Computed values

Q: What does B2GP-PLYP-D3(BJ)//ωB97X-D3(BJ) give for the gas-phase dissociative ionization e⁻ + ZnMe(OH) → Zn(OH)⁺ + CH3 + 2 e⁻ (remark: not checked against measurements)?
A: The thermochemical threshold energy at 0 K is 11.82 eV.

Task: estimate the PBE0-D3(BJ)//ωB97X-D3(BJ) result for the gas-phase dissociative ionization e⁻ + HfCp2H2 → HfCp2H + H⁺ + 2 e⁻ (remark: not checked against measurements).
Answer: thermochemical threshold energy at 0 K 16.64 eV

Q: What does r2SCAN-D4//ωB97X-D3(BJ) give for the gas-phase dissociative electron attachment e⁻ + Ru(allyl) → Ru⁻ + allyl (remark: not checked against measurements; an atom's spin-orbit lowering may be too small)?
A: The thermochemical threshold energy at 0 K is 1.82 eV.

Task: estimate the PBE0-D3(BJ)//ωB97X-D3(BJ) result for the gas-phase ion-pair formation e⁻ + ZnCl2(PMe3) → ZnCl(PMe3)⁺ + Cl⁻ + e⁻ (remark: not checked against measurements).
Answer: thermochemical threshold energy at 0 K 6.38 eV

Task: estimate the B2GP-PLYP-D3(BJ)//ωB97X-D3(BJ) result for the gas-phase dissociative electron attachment e⁻ + GaH(OH2) → Ga(OH2)⁻ (as loosely held pieces) + H (remark: not checked against measurements).
Answer: thermochemical threshold energy at 0 K 2.41 eV

Q: What does r2SCAN-D4//ωB97X-D3(BJ) give for the gas-phase dissociative electron attachment e⁻ + FeCpCl → FeCl⁻ + Cp (remark: not checked against measurements)?
A: The thermochemical threshold energy at 0 K is 2.13 eV.

Task: estimate the ωB97M-V//ωB97X-D3(BJ) result for the gas-phase dissociative electron attachment e⁻ + Al(iBu)3 → Al(iBu)2⁻ + iBu (remark: not checked against measurements).
Answer: thermochemical threshold energy at 0 K 2.40 eV

Task: estimate the PBE0-D3(BJ)//ωB97X-D3(BJ) result for the gas-phase DEA channel AlH2(OH) + e⁻ → AlH2 + OH⁻ (remark: not checked against measurements).
Answer: thermochemical threshold energy at 0 K 3.72 eV

Q: What does B2GP-PLYP-D3(BJ)//ωB97X-D3(BJ) give for the gas-phase EI fragmentation pathway GaF2Cl + e⁻ → GaF2 + Cl⁺ + 2e⁻ (remark: not checked against measurements)?
A: The thermochemical threshold energy at 0 K is 16.98 eV.

Task: estimate the r2SCAN-D4//ωB97X-D3(BJ) result for the gas-phase DI process e⁻ + Ru(CO)2(N2) → 2e⁻ + Ru(CO)(N2)⁺ + CO (remark: not checked against measurements).
Answer: thermochemical threshold energy at 0 K 9.77 eV

Task: estimate the CCSD(T)//ωB97X-D3(BJ) result for the gas-phase dissociative electron attachment e⁻ + GeCl2(NH3) → GeCl(NH3) + Cl⁻ (remark: not checked against measurements).
Answer: thermochemical threshold energy at 0 K 0.61 eV

Q: What does ωB97M-V//ωB97X-D3(BJ) give for the gas-phase EI fragmentation pathway GeH2Br + e⁻ → GeH2 + Br⁺ + 2e⁻ (remark: not checked against measurements)?
A: The thermochemical threshold energy at 0 K is 14.04 eV.